Simulation summary

wolfram (W) (No. 223), interstitial B (B(i)) diffusion, highest saddle point along the three-dimensional migration path, B with 5 W in its first coordination shell by r2SCAN -> vibrational energy ħω of B in the fixed host (lower of two modes across the path) 68 meV, vibrational energy ħω of B in the fixed host (higher of two modes across the path) 120 meV
divanadium nitride (V2N) (No. 162), interstitial B (B(i)) diffusion, highest-energy transition state of (001) in-plane migration, B neighboring 6 V by r2SCAN -> vibrational energy ħω of B in the fixed host (lower of two modes across the path) 69 meV, vibrational energy ħω of B in the fixed host (higher of two modes across the path) 123 meV